Computed values

MgAg2SnS4 (P-42m, #111), Cd_Ag defect, 1 in 8 by r2SCAN meta-GGA => lattice constant a 5.700 Å, length of lattice vector c 5.950 Å, average distance from the impurity site to the 4 nearest atoms 2.549 Å, change in cell volume per atom 1.240 %
TiTaNi2Si2 (Amm2), (010) surface, 7.9 Å film by DFT (PBEsol) => E_surf 2.26 J/m²